- reaction Rh(hfac)(CO)2* → Rh(CO)2* + hfac* on Rh(111) precovered with 7.6 O per nm², 1.57 nm² cell, hfac: hexafluoroacetylacetonate: optB88-vdW//rev-vdW-DF2 (remark: the same calculation in rev-vdW-DF2 missed its lab check on clean surfaces' barriers; the layer has a lower arrangement that the search missed; the barrier may be too high, as the path starts above the reactants' lowest state; the layer rearranges into a higher form than its reference, and a lower one may exist; the search may have missed a lower arrangement of the layer) transition-state energy referenced to the vapor-phase reactant 0.57 eV, ΔETS relative to the clean surface (gas-phase reference for both) 3.08 eV
- surface step AlH3(N(CH3)3)* → H* + AlH2(N(CH3)3)* on Cl-precovered Mo(110) (8.0 Cl per nm²), periodic surface cell of 1.12 square nanometres: RPBE//rev-vdW-DF2 (remark: the barrier may be too high, as the path starts above the reactants' lowest state; the saddle has no imaginary mode on a rigid slab; the layer rearranges into a higher form than its reference, and a lower one may exist) transition-state energy referenced to the vapor-phase reactant 0.11 eV, ΔETS relative to the clean surface (gas-phase reference for both) 2.62 eV